Computed values

* gas-phase reaction cyclo[C(CH3)CH2CH2CH2CH2CH] → cyclo[C(CH3)CHCH2CH2CHCH] + H2: ωB97M-V//PBE0-D3(BJ) (remark: not checked against measurements) Δ$_{r}$H(298 K) 119.6 kJ mol⁻¹
* gas-phase reaction W(CH3)6 → W(CH3)5 + CH3: RPBE//PBE0-D3(BJ) Δ$_{r}$H(298 K) 114.2 kJ mol⁻¹
* gas-phase reaction As(OtBu)3 + H2O → As(OH)(OtBu)2 + tBuOH: PBE0-D3(BJ) (remark: not checked against measurements) ΔH$_{rxn}$ at 298 K -3.3 kJ mol⁻¹, entropy of reaction at 298 K and 1 bar 43 J/(mol K)
* gas-phase abstraction Pt(CH3)2(cod) + H → Pt(CH2)(CH3)(cod) + H2, cod: 1,5-cyclooctadiene: PBE0-D3(BJ)//ωB97X-D3(BJ) (remark: the same calculation in ωB97M-V missed its lab check on transition metals' reaction enthalpies) Δ$_{r}$H(298 K) -24.8 kJ mol⁻¹